Simulation summary

[DFT (LDA)] Cs2BaSrCl6 in P4/m (remark: doubtful: it includes the strain energy of another functional's geometry): energy of mixing from CsSrCl3 and CsBaCl3 in the P4/mbm structure = 5.011 meV/atom